Simulation summary

compound  space group  theory  result
YIr$_{3}$Si$_{2}$  Imma  DFT-r2SCAN  cell volume per atom 16.0 Å³ per atom
CeIClF  R3m  r2SCAN+rVV10 shifted to the HSE06 gap  energy at which direct absorption first reaches 1 per micrometre 4.04 eV; calculated absorption onset energy minus bandgap 0.02 eV; energy at which direct absorption first reaches 10 per micrometre 5.91 eV; absorption coefficient at 589 nm from direct transitions 0.00 per μm; theoretical maximum power conversion efficiency of a 0.5 μm thick solar cell from direct absorption 0.0 %